W_In + H near the a-Al2O3/bixbyite-In2O3(001) interface, in bixbyite In2O3, 0.9 Å from interface 1 | TASK (remark: one site in one model; the passivant doesn't stay bonded at the defect; its depth differs with its charge; the same calculation in HSE06 missed its lab check) | E_V-referenced ε(+4/+3) of bixbyite In2O3 1.93 eV | E_V-referenced ε(+3/+1) of bixbyite In2O3 2.44 eV